Compound  Space group  System  Theory  Remark  Result
Q³ α-cristobalite SiO2(101) surface (4.9 SiOH nm⁻²)  -  band of the antisymmetric deformation of CH3 bonded to O (2 modes per cell) at the reacting site after the step O-HfCl3* + MeOH → O-HfCl2(OMe)* + HCl (earlier: HfCl4 binds at O-H and loses Cl as HCl), A_cell = 1.6 nm²  DFT (PBEsol)  not checked against measurements; the product may have lower forms; rough, from few k-points  IR band intensity per simulation cell (sum over both field directions parallel to the surface) 11 km/mol
diamond (carbon)  -  nearest-neighbor Mg(C)–Al(C) pair, global-minimum configuration found for each charge state  r2SCAN meta-GGA  -  relaxation volume for q = +1, EF at the VBM 17.1 Å³; relaxation volume ΔV_rel of the +1 charge state, Fermi energy at the conduction band edge 17.9 Å³; biaxial strain coefficient of the formation energy ((001) plane, tensile strain positive) in charge state +1, Fermi energy at the valence-band maximum -858 meV/%; lowest slope of formation energy vs. tensile strain among defect orientations, uniaxial stress along [110], charge +1, Fermi level at the valence band maximum -499 meV/%; maximum strain derivative of the defect formation energy over orientations, uniaxial tension along [110], charge state +1, Fermi level at the VBM -348 meV/%
4H-SiC  P63mc  Mg on Si's site next to P on Si's site, 4H polytype, charge +1, spin 1, on the quasi-cubic site of Si and the quasi-cubic site of Si, about C1 symmetry, nucleus: Si with 4 C at 1.85 to 1.88 Å, 1.85 Å from the atom with the most spin  HSE06 hybrid DFT  the isotropic part lacks core polarization  smallest-magnitude principal value of the ²⁹Si hyperfine tensor 15.2 MHz; intermediate-magnitude principal value of the ²⁹Si hyperfine tensor 16.2 MHz; ²⁹Si A-tensor eigenvalue of greatest magnitude 16.9 MHz
the aqueous cleavage of the Si-Si bond of SiH-Si at a corner of a ten-atom cage cut from silicon and capped with H, as on a (111) face (a cluster model of silicon) by NH2O⁻  -  3 further explicit waters, etchant at 1 mol/L, associative path  ωB97M-V/SMD//B3LYP-D4  this method missed its lab check  electronic energy of the reactant complex relative to the isolated reactants -31.2 kJ mol⁻¹; electronic energy of TS1 (Si–O bond formation) relative to the isolated reactants -29.2 kJ mol⁻¹; electronic energy of INT1 (adduct) relative to the isolated reactants -54.7 kJ mol⁻¹; ΔE_elec of INT2 (bond broken, new group on the center) vs. separated reactants -19.8 kJ mol⁻¹; ΔEel of the H-transfer transition state TS3 vs. separated reactants 32.1 kJ mol⁻¹; electronic energy of the product complex relative to the isolated reactants -86.6 kJ mol⁻¹